DFT results

[r2SCAN] orthorhombic TaMnIrRh in No. 47 (remark: doubtful: it relaxed to a cell whose proportions differ from the given one's by over 8%): density of states within about 0.4 eV of the Fermi level = 0.508 states/eV per atom, spin polarisation near the Fermi level = -44.17 %, highest zone-centre vibration of the computed cell = 249.5 cm⁻¹, largest spin moment on one atom = 3.786 μB, energy of mixing from TaMnIr2 and TaMnRh2 in the P4/mmm structure = -6.606 meV/atom
[r²SCAN+D3(BJ)] P2Te3 in C2/m: highest zone-centre vibration of the computed cell = 304.3 cm⁻¹